* 1T-PdS2 (space group P-3m1): optB86b-vdW volumetric mass density 5.49 g/cm³, energy above the convex hull of competing phases 50 meV per atom, DOS at the Fermi level 0.34 per eV per atom; vs experiment: PdS2 (phase not stated): density 4.92 g/cm³ (phase prepared at 63 kbar, 1450 C, pycnometry)
* IrTcHf2(111) (space group Fm-3m): r2SCAN meta-GGA γ_surf 3.0 J/m²
* Pt7ScCa2P3 (space group I-4m2): r2SCAN meta-GGA bulk modulus K 162 GPa
* Zn2AsN3 (space group Cmc2_1): r2SCAN meta-GGA E_f -0.1 eV per atom